RPBE predicts that the (110) surface of Heusler Ni2NbGa (Fm-3m) has a DFT (RPBE) adsorption energy for C* of 0.89 eV. RPBE gives the orthorhombic ZrFe3Ge2 (011) surface (Pmmn) (slab: large) a DFT (RPBE) adsorption energy for C* of 0.57 eV, a DFT (RPBE) adsorption energy for O* of -2.96 eV and a RPBE adsorption energy difference E_ads(C) − E_ads(O) of 3.54 eV. RPBE gives the tetragonal MnGaAl (001) surface (P4/nmm) a DFT (RPBE) adsorption energy for C* of 2.46 eV. RPBE predicts that the antifluorite Li2O (111) surface has a DFT (RPBE) adsorption energy for C* of 5.05 eV.